Ti3MoN2 in No. 44, uniaxially strained by -1.5% along [001]
functional: GGA-PBEsol
density of electronic states g(E) within roughly 0.2 eV on either side of the Fermi level: 0.696 states/eV per atom
strain-induced change in total energy: 1.836 meV per atom
uniaxial tensile stress (negative in compression): -3.011 GPa

PrCu3C2 in No. 191
functional: LAK
remark: doubtful
density of electronic states g(E) within roughly 0.2 eV on either side of the Fermi level: 0.592 states/eV per atom

LaIr3B2 in No. 191
functional: GGA-PBEsol
density of electronic states g(E) within roughly 0.2 eV on either side of the Fermi level: 0.406 states/eV per atom

Hf2TiC3 in No. 164, under biaxial strain of +1.5% in the (0001) plane
functional: GGA-PBEsol
density of electronic states g(E) within roughly 0.2 eV on either side of the Fermi level: 0.154 states/eV per atom